Computed values

crystal	space group	system	theory	remark	result
6-layer WSe2 with AbA CaC AbA CaC AbA BcB stacking	-	stacking order: bottom → top, anions: uppercase	r²SCAN+rVV10	not checked against measurements	CBM weight on layer 5 from the bottom 14 %; CBM weight on layer 6 from the bottom 3 %
interstitial H in amorphous In-Ti-O with an In/Ti atomic ratio of 5/1	-	sample #5, 155 atoms	r2SCAN	a learned potential made the glass; not checked against measurements; the RPA puts such levels lower in energy	energy below the CB edge at which the formation energies of the most stable +1 site and the most stable -1 site cross (hydride only for charge -1) -1.03 eV; energy separation E_C − E_T for the +1/-1 transition between the lowest-energy sites of the two charge states -0.68 eV
wurtzite AlN	P63mc	substitutional Re impurity at the Al site (ReAl), charge -1, spin 5/2, about C3v symmetry, nucleus: Al with 4 N at 1.89 Å, 5.14 Å from the atom with the most spin	r²SCAN on HSE06 geometries	the isotropic part lacks core polarization	a_iso(²⁷Al) 2.58 MHz; ²⁷Al dipolar hyperfine coupling b (A_∥ = a_iso + 2b) 0.28 MHz
cubic BAs	-	Cr_i diffusion, path: the lowest for long-range travel, charge +1	r2SCAN	not checked against measurements	diffusion barrier at -1.5% volume change under isotropic (hydrostatic) strain 1.766 eV; diffusion barrier at +1.5% volume change under isotropic (hydrostatic) strain 1.634 eV; diffusion barrier with -2% equibiaxial strain applied in the (001) plane (most favourable orientation) 1.833 eV; diffusion barrier with +2% equibiaxial strain applied in the (001) plane (most favourable orientation) 1.562 eV; migration energy at -1% strain under uniaxial stress along [110], most favorable orientation 1.692 eV; migration energy at +1% strain under uniaxial stress along [110], most favorable orientation 1.629 eV
cubic Y2O3	-	substitutional Fe impurity at the Y site (FeY), Y site in a shell of 6 O, mean radius 2.28 Å, charge states +2 and +1 with net moments of 3 μB and 4 μB respectively	DD-r²SCAN	such values missed their lab check	ΔE_rel at q = +2, initial geometry q = +1 0.98 eV; S_HR in charge state +2, from the geometry of charge state +1 22; effective phonon frequency ħΩ for charge state +2 in the +2/+1 configuration coordinate diagram 38 meV; ΔE_rel at q = +1, initial geometry q = +2 1.22 eV; S_HR in charge state +1, from the geometry of charge state +2 30; effective phonon frequency ħΩ for charge state +1 in the +2/+1 configuration coordinate diagram 36 meV
Si-H bond of SiF3-H cleaved by HF with H3O⁺ in water	-	microsolvated by 3 additional H2O, c(preassociated etchant) = 1 mol/L, associative path	ωB97M-V/SMD//B3LYP-D4	this method missed its lab check	Gibbs energy of activation at 25 °C taken as the largest increase from the reactants or any preceding minimum 71.9 kJ mol⁻¹; log10 of the reaction rate per bond in 1/s from the Eyring equation at 25 °C with the preassociated etchant complex at 1 M 0.2
galena (PbS)	Fm-3m	substitutional Ru impurity at the Pb site (RuPb)	DD-RSH-CAM	this method missed its lab check on levels	ZPL energy for hole capture by the 0 charge state 0.35 eV; reorganisation energy λ for hole capture by a centre of charge 0 0.21 eV; average phonon energy for hole capture in charge state 0 23 meV; lower limit on the Huang–Rhys factor for hole capture by a center of charge 0 8.9; ΔE_b (classical, nonradiative hole capture, q = 0) 0.02 eV
aqueous oxidation of the Si-Si bond of Si(AsH2)(SiH3)(OH)-SiH3 (a cluster model of silicon with arsenic) by H2O2	-	explicit solvation by 3 extra waters, 1 molar etchant, oxidation in more than one elementary step	ωB97M-V/SMD//B3LYP-D4	this method missed its lab check; in ωB97M-V/SMD it lies below a neighboring minimum, so is no barrier from that side	Gibbs free energy change from the isolated reactants to the second transition state (hydrogen transfer) at 25 °C 79.8 kJ mol⁻¹
NH3 adsorbed on Rh(211) precovered with 1.7 (MeCp) per nm²	-	1.78 nm² cell	rev-vdW-DF2	the layer has a lower arrangement that the search missed	shortest interfacial N–Rh bond, adsorbate N to surface Rh 2.15 angstrom; N-H bond length of the adsorbed species 1.02 angstrom
single H substituting for one O in amorphous Sn–Zn oxide of composition Sn:Zn = 2:1	-	averaged over sites	HSE06 + transition-state theory with r²SCAN prefactors	a learned potential made the glass; not checked against measurements	log10 of the hop rate (s⁻¹) for the lowest-barrier H jump between metal atoms, charge state +1, 100 °C -13.0; log10 of the hop rate (s⁻¹) for the lowest-barrier H jump between metal atoms, charge state +1, 250 °C -5.7; log10 of the hop rate (s⁻¹) for the lowest-barrier H jump between metal atoms, charge state +1, 400 °C -1.6
alpha-Ge	-	substitutional Co dopant (CoGe), at the measured lattice, charge 0, spin 1/2, about C3v symmetry, nucleus: Ge with 4 Ge at 2.44 to 2.45 Å, 4.01 Å from the atom with the most spin, mean of 3 alike	PBEsol on HSE06 geometries	another electronic state than HSE06's; may be spin-contaminated	spin density integrated over the atom's Voronoi cell 0.019 electrons
an extra Ni atom in amorphous ZrSiO4	-	charge +2, mean over cells' lowest sites	r2SCAN	a learned potential made the glass	Ni Bader charge 1.31 e; total spin moment of the cell 2 μ_B
wurtzite GaN	P63mc	As on N's site next to Li on Ga's site, charge -1, spin 1/2, about C3v symmetry, nucleus: Ga with 3 N at 1.93 to 1.95 Å and 1 As at 2.30 Å, 2.3 Å from the atom with the most spin, mean of 3 alike	DD-PBE0 on HSE06 geometries	-	⁶⁹Ga quadrupolar coupling constant C_Q -7.77 MHz; spin density integrated over the atom's Voronoi cell 0.026 electrons
reaction in which H2O2 oxidizes the Si-Si bond of the silicon model cluster SiH(SiH3)2-SiH3 in water	-	1 explicit waters beyond the reactants, c(etchant) = 1 mol/L, multistep oxidation	ωB97M-V/SMD//B3LYP-D4	this method missed its lab check	Gibbs energy of activation at 25 °C taken as the largest increase from the reactants or any preceding minimum 138.9 kJ mol⁻¹; log10 of the pseudo-first-order Eyring rate constant per bond in s⁻¹ at 25 °C and 1 mol/L etchant -11.5; common logarithm of the per-bond second-order rate constant k_2 in L mol⁻¹ s⁻¹ (Eyring theory, 25 °C, infinite dilution) -11.5
the reaction N2H4* → NH2NH* + H* on Ru(0001) precovered with 5.9 Cl per nm²	-	1.02 nm² cell	rev-vdW-DF2	not checked against measurements	energy of reaction with all species adsorbed separately -0.02 eV
amorphous In-Zn oxide (In:Zn = 1:2)	-	Zn atom (bonded to 4 O; 3.93 Å from the defect) at an O vacancy holding one H (charge +1; as H on metal; the missing O was bonded to 2 In and 2 Zn; nearest metals Zn at 2.0 Å, In at 2.1 Å, Zn at 2.1 Å, In at 2.5 Å and Zn at 2.9 Å)	HSE06 on r²SCAN geometries	such values missed their lab check; a learned potential made the glass	zinc-67 quadrupolar coupling C_Q 31.5 MHz